## hexagonal CdLiBO3
r²SCAN results
E_form: -2.15 eV/atom